First-principles data

At the MS-B86bl level, Mg2ScTiRh2Pt2 [#111] (remark: doubtful: it includes the strain energy of another functional's geometry) shows an energy of mixing from MgScRhPt and MgTiRhPt in the P-42m structure of 11.64 meV/atom. At the GGA-PBEsol level, Mg4ScTi3Rh4Pt4 [#111] (remark: doubtful: the cell and its end members may not have kept one structure) shows an energy of mixing from MgScRhPt and MgTiRhPt in the P-42m structure of -2.999 meV/atom. At the PET-OMAD-S (machine-learned potential) level, Mg4Sc3TiRh4Pt4 [#111] (remark: doubtful: the cell and its end members may not have kept one structure) shows an energy of mixing from MgScRhPt and MgTiRhPt in the P-42m structure of -5.782 meV/atom.